Computed values

Task: estimate the HSE12s+SOC result for AgGaY in #12.
Answer: volume 21.4 Å³/atom